DFT results

Task: estimate the r²SCAN+rVV10 result for rhombohedral Ba4 Se6 Zr1 (R-3c) (at 300 K).
Answer: phonon frequency below which 50% of the heat is carried for a grain size of 100 nm 41 cm^-1 and phonon frequency below which 90% of the heat is carried for a grain size of 100 nm 126 cm^-1

Task: estimate the DFT-r2SCAN result for KMn(SeO4)2 (P-1).
Answer: phonon cutoff frequency 968 cm^-1, highest long-wavelength LO phonon frequency ωLO 968 cm^-1, mean phonon frequency 381 cm^-1, Debye temp. (from avg. phonon frequency) 731 K, width of the largest phonon bandgap 175 cm^-1 and zero-point energy (ZPE) 70.9 meV per atom

Q: What does r²SCAN + spin-orbit coupling give for electrons in C10H6CaN4O4 (I41/amd)?
A: The S at carrier concentration 1e+18 cm⁻³ and T = 900 K is -788 uV/K, the S at carrier concentration 1e+19 cm⁻³ and T = 900 K is -590 uV/K, the S at carrier concentration 1e+20 cm⁻³ and T = 900 K is -391 uV/K and the S at carrier concentration 1e+21 cm⁻³ and T = 900 K is -193 uV/K.

Q: What does DFT-r2SCAN give for CeHf7O16 (P1)?
A: The refractive index with the optical electric field at polar angle 28° from the z-axis and azimuthal angle −155° from the x-axis is 2.223, the refractive index with the optical electric field at polar angle 62° from the z-axis and azimuthal angle 28° from the x-axis is 2.228 and the refractive index with the optical electric field at polar angle 89° from the z-axis and azimuthal angle −63° from the x-axis is 2.274.

Q: What does DFT-r2SCAN give for trigonal Al1 H1 Si1 Sr1 (P3m1)?
A: The NLO coefficient d_powder is 125 pm/V, the maximum SHG coefficient d for parallel pump and harmonic polarizations is 245 pm/V and the Miller δ is 0.115 pm/V.

Q: What does r²SCAN and HSE06 give for olivine-type NaEuGeO4?
A: The optical dielectric constant is 3.06, the ε0 − ε∞ is 6.15, the optical refractive index is 1.75, the refractive index anisotropy (Δn) is 0.057, the optical reflectivity at photon energies below Eg is 0.074 and the optical polarizability is 9.76 Å³ per formula unit.

Q: What does DFT-r2SCAN give for tetragonal TaO(PO4) (at 600 K)?
A: The κL along a is 5.8 W/(m K), the lattice thermal conductivity along the b axis is 5.8 W/(m K) and the κL,c is 4.9 W/(m K).

Task: estimate the r²SCAN+rVV10 result for monoclinic Ba3 I2 Se4 (C2/c).
Answer: first moment of the normalized barium partial phonon density of states 83 cm^-1, first moment of the normalized selenium partial phonon density of states 127 cm^-1 and first moment of the normalized iodine partial phonon density of states 62 cm^-1

Q: What does HSE06 + spin-orbit coupling give for free holes in rhombohedral Ba2BiSbO6?
A: The highest power factor normalised by the relaxation time at 300 K is 25 ×10¹⁰ W/(m K² s), the highest power factor normalised by the relaxation time at 600 K is 51 ×10¹⁰ W/(m K² s) and the highest power factor normalised by the relaxation time at 900 K is 70 ×10¹⁰ W/(m K² s).

Q: What does DFT-r2SCAN give for orthorhombic ordered Ba0.5Sr0.5Al2O4 (Imm2)?
A: The largest longitudinal piezoelectric stress constant is 1.19 C/m2, the maximum longitudinal piezoelectric strain coefficient is 10.1 pC/N, the largest shear piezoelectric strain coefficient is 11.3 pC/N, the magnitude of the hydrostatic piezoelectric strain constant is 5.1 pC/N, the highest longitudinal piezoelectric coefficient g is 102 mV m/N and the maximum thickness-mode electromechanical coupling coefficient k_t² is 9.8 %.

Task: estimate the DFT-r2SCAN result for rhombohedral B1 Cl2 O3 Rb1 Zn2 (R32).
Answer: highest infrared-active longitudinal optical mode frequency 1322 cm^-1

Task: estimate the r²SCAN+U and HSE06 result for orthorhombic Co1 Cu2 O3 (Pmmn).
Answer: optical dielectric constant 5.38, ε0 − ε∞ 5.35, optical refractive index 2.32, refractive index anisotropy (Δn) 0.403, optical reflectivity at photon energies below Eg 0.158 and optical polarizability 8.62 Å³ per formula unit

Task: estimate the r²SCAN+rVV10 result for hexagonal Ac1 Br3 (P63/m).
Answer: shortest Ac–Br bond length 3.20 angstrom

Q: What does DFT-r2SCAN give for orthorhombic Ba3 O7 Sr4 (Immm)?
A: The mean on-site interatomic force constant (IFC) for Ba is 108 N/m, the mean on-site interatomic force constant (IFC) for Sr is 99 N/m and the mean on-site interatomic force constant (IFC) for O is 72 N/m.

Q: What does DFT-r2SCAN give for orthorhombic As3 Ga5 S3 (Pmm2)?
A: The Frohlich constant for electrons is 0.298, the polaronic binding energy of a conduction electron is 9.8 meV, the electron polaron effective mass is 0.16 m0, the αh is 0.483, the polaron binding energy for holes is 17 meV and the m* (hole polaron) is 0.35 m0.

Task: estimate the DFT-r2SCAN result for rhombohedral F6 Pd1 Zn1 (R-3) (at 300 K).
Answer: κL along a in a single 100 nm grain 4.6 W/(m K), lattice thermal conductivity κL of an individual 100 nm crystallite along the b axis 4.6 W/(m K) and κL ∥ c (within one 100 nm grain) 6.5 W/(m K)